{"compound": "La2NiMnO6", "space_group": "P21/c", "system": "(11-3) surface", "method": "r2SCAN", "surface energy [J m-2]": 1.35}
{"compound": "Ca₃TaO₆", "space_group": "R3̄, no. 148", "system": "(213̄1) surface plane", "method": "r2SCAN", "surface energy [J m-2]": 0.67}
{"compound": "BaAgScTe3", "space_group": "Cmcm", "system": "(010) surface", "method": "r2SCAN", "surface energy [J m-2]": 0.49}
{"compound": "La₄Ni₃Ir", "space_group": "Pmm2, no. 25", "system": "(111) surface plane, non-spin-polarized", "method": "LDA", "surface energy [J m-2]": 1.05}
{"compound": "Pb₂Te₃", "space_group": "C2/c, no. 15", "system": "(112) surface plane", "method": "r²SCAN+rVV10", "surface energy [J m-2]": 0.42}
{"compound": "TcFe4", "space_group": "Fmmm", "system": "(111) surface", "method": "r2SCAN", "surface energy [J m-2]": 2.62}
{"compound": "La₂Ir₄ZnGe₃", "space_group": "P4̄m2, no. 115", "system": "(001) surface plane", "method": "r2SCAN", "surface energy [J m-2]": 1.40}
{"compound": "Zr3Al2N", "space_group": "P4132", "system": "(100) surface", "method": "r2SCAN", "surface energy [J m-2]": 1.99}
{"compound": "L12 LaSn₃", "system": "(111) surface plane", "method": "r2SCAN", "surface energy [J m-2]": 0.51}
{"compound": "Ti₅O₈", "space_group": "P1, no. 1", "system": "(11̄1) surface plane", "method": "r2SCAN", "surface energy [J m-2]": 1.23}
{"compound": "Ca₂Au₆Sb", "space_group": "P3̄, no. 147", "system": "(213̄0) surface plane", "method": "r2SCAN", "surface energy [J m-2]": 0.72}
{"compound": "AgCdAlTe3", "space_group": "I-42d", "system": "(106) surface", "method": "r²SCAN+rVV10", "surface energy [J m-2]": 0.46}